Be2F4Li3O4P in R3 / an optimally tuned hybrid (PBE-based) / theoretical energy difference ΔEg between the smallest direct and fundamental band gaps using the optimally tuned (OT) hybrid: 0.00 eV / SR exact-exchange weight from optimal tuning: 37.5 % / second central moment of the Wannier function used in the tuning procedure: 1.28 Å²
orthorhombic calcium metaplumbate / an optimally tuned hybrid (PBE-based, with a spin-orbit correction) / theoretical energy difference ΔEg between the smallest direct and fundamental band gaps using the optimally tuned (OT) hybrid: 0.00 eV
K2LiO9Sb3 in Pnn2 / an optimally tuned hybrid (PBE-based, with a spin-orbit correction) / theoretical energy difference ΔEg between the smallest direct and fundamental band gaps using the optimally tuned (OT) hybrid: 0.00 eV
CaLa2Te4 in I-42d / an optimally tuned hybrid (PBE-based, with a spin-orbit correction) / theoretical energy difference ΔEg between the smallest direct and fundamental band gaps using the optimally tuned (OT) hybrid: 0.00 eV
S6Sb2Si3 in P-1 / an optimally tuned hybrid (PBE-based, with a spin-orbit correction) / theoretical energy difference ΔEg between the smallest direct and fundamental band gaps using the optimally tuned (OT) hybrid: 0.38 eV
O5TiTl2 in Pnma / an optimally tuned hybrid (PBE-based, with a spin-orbit correction) / theoretical energy difference ΔEg between the smallest direct and fundamental band gaps using the optimally tuned (OT) hybrid: 0.00 eV
sillimanite (Al2O5Si) in Pnma / an optimally tuned hybrid (PBE-based) / theoretical energy difference ΔEg between the smallest direct and fundamental band gaps using the optimally tuned (OT) hybrid: 0.16 eV / SR exact-exchange weight from optimal tuning: 37.2 % / second central moment of the Wannier function used in the tuning procedure: 0.82 Å²